Hf4TiC5, (100)-oriented slab, ≈7-Å-thick layer, film plane {310} in the underlying cubic frame, outermost C exchanged for Si / SOGGA / density of states within about 0.2 eV of the Fermi level: 0.366 states/eV per atom
Ca2Ni2GaC (space group #71), (100) surface, 8.0 Å thin film / HSE06 / density of states within about 0.2 eV of the Fermi level: 0.526 states/eV per atom
V2Mo2C3 (space group #12), (001) surface, 10.2 Å thin film / mBEEF / density of states within about 0.2 eV of the Fermi level: 0.565 states/eV per atom
Ti2Sn (space group #194), (10-10) surface, 8.1 Å thin film / PBEsol (remark: doubtful) / density of states within about 0.2 eV of the Fermi level: 1.229 states/eV per atom
PtSbSe (space group P213), (001) surface, 9.5 Å film / rev-vdW-DF2 / density of states within about 0.2 eV of the Fermi level: 0.357 states/eV per atom
Ir4Co5, (110)-oriented slab, ≈11-Å-thick layer, film plane {100} in the underlying cubic frame, outermost Co exchanged for Ni / PBEsol / density of states within about 0.2 eV of the Fermi level: 1.353 states/eV per atom / spin polarisation near the Fermi level: -1.30 % / largest spin moment on one atom: 1.341 μB
Sc3RuAl3Sn2 (space group #189), (10-10) surface, 6.0 Å thin film / r2SCAN+rVV10 / density of states within about 0.2 eV of the Fermi level: 0.679 states/eV per atom
Ti5AuIn4 (space group #123), (101) surface, 11.7 Å thin film / HSE06 / density of states within about 0.2 eV of the Fermi level: 0.634 states/eV per atom
Ti4WRu3 (space group P4/mmm) / PBEsol / density of states within about 0.2 eV of the Fermi level: 0.542 states/eV per atom / shear modulus (Hill average): 101.9 GPa / Young's modulus (Hill average): 265.7 GPa / elastic constant C11: 390.8 GPa / elastic constant C12: 155.8 GPa / elastic constant C13: 139.6 GPa
PdZrMoSe6 (space group #8), 2D sheet, 2-layer-thick film / HSE06+D3(BJ) / density of states within about 0.2 eV of the Fermi level: 0.188 states/eV per atom
Y4N3 (space group #139), (100) surface, 4.9 Å thin film / PBEsol / density of states within about 0.2 eV of the Fermi level: 0.727 states/eV per atom
PdAuSb2, (10-10) film, about 15 Å thick, with Sn for the outermost Sb / PBEsol / density of states within about 0.2 eV of the Fermi level: 0.436 states/eV per atom